Calculations on the (1 0 1) surface of TaMo3 (P4/nmm) (film thickness 9.2 Å) with SCAN+rVV10 (remark: doubtful: it includes the strain energy of another functional's geometry) yield a surface formation energy of 3.8 J m⁻².

Calculations on the (1 0 0) surface of Sc5Co2In4 (Pbam) (film thickness 3.7 Å) with PBEsol yield a surface formation energy of 1.3 J m⁻².